Computed values

We ran rev-vdW-DF2//r2SCAN+rVV10 on the reaction Al(NMe2)2* + F* + Ga(NMe2)3(g) → Al(NMe2)3* + GaF(NMe2)2(g) at a top Al atom (originally bonded to 3 F and 3 O) on fluorinated α-Al2O3(0001), with 10.2 F per nm² (in a rebuilt form of the surface, 1.37 nm² cell) (remark: not checked against measurements; a state may be metastable; the surface has many rebuilt forms, and lower ones may exist) and found that its reaction energy of ligand uptake is 0.89 eV. When the reaction Ti(CF3COO)3* + CF3COOH(g) → Ti(CF3COO)4* + H* (on O) at a top Ti atom (originally bonded to 5 O) on adsorbate-free anatase TiO₂(101) (1.55 nm^2 surface supercell) is calculated with r2SCAN+rVV10 (remark: not checked against measurements; a state may be metastable; the last uptake includes an O atom's return to its site), the reaction energy of ligand uptake is -1.49 eV. We ran rev-vdW-DF2//r2SCAN+rVV10 on the reaction Al(CO)* + CO(g) → Al(CO)2* at a top Al atom (originally bonded to 6 F) on 6-coordinate surface site on α-AlF₃(01-12) (1.92 nm^2 surface supercell) (remark: not checked against measurements; a state may be metastable) and found that its reaction energy of ligand uptake is 1.76 eV. When the reaction Ca* + F* + Si(CH3)3(OCH3)(g) → Ca(OCH3)* + SiF(CH3)3(g) at a top Ca atom (originally bonded to 7 F) on CaF2(111) (1.52 nm² cell) is calculated with r2SCAN+rVV10 (remark: not checked against measurements), the reaction energy of ligand uptake is 0.28 eV. We ran HSE06-D3(BJ)//r2SCAN+rVV10 on the reaction MgCl2* + N2H4(g) → MgCl2(N2H4)* at a top Mg atom (originally bonded to 5 O) on unpassivated MgO(100) surface (1.41 nm^2 surface supercell) (remark: not checked against measurements; a state may be metastable) and found that its reaction energy of ligand uptake is -1.02 eV. When the reaction Hf(PMe3)* + PMe3(g) → Hf(PMe3)2* at a top Hf atom (originally bonded to 6 F) on amorphous HfOF₂ (1.39 nm^2 surface supercell) is calculated with ωB97M-V//r2SCAN+rVV10 (remark: not checked against measurements; a state may be metastable; one site of one small amorphous model), the reaction energy of ligand uptake is -1.18 eV. When the reaction Zr(SCH3)* + F* + CH3SH(g) → Zr(SCH3)2* + HF(g) at a top Zr atom (originally bonded to 6 F; already out on the surface, 6.4 Å from its lattice site) on fluorinated (-111) surface of monoclinic ZrO₂ with 18.0 F atoms per nm² (1.33 nm² supercell with the surface rebuilt) is calculated with RPBE//r2SCAN+rVV10 (remark: not checked against measurements; a state may be metastable; includes a rearrangement of the surface; the surface has many rebuilt forms, and lower ones may exist; the surface is metastable, as it has a lower form), the reaction energy of ligand uptake is 0.45 eV. When the reaction Zr(OiPr)* + F* + iPrOH(g) → Zr(OiPr)2* + HF(g) at the added Zr atom (originally bonded to 6 F) on β-ZrF4(100) with one added ZrF4 unit (1.54 nm² cell) is calculated with ωB97M-V//r2SCAN+rVV10 (remark: not checked against measurements; a state may be metastable), the reaction energy of ligand uptake is 0.06 eV.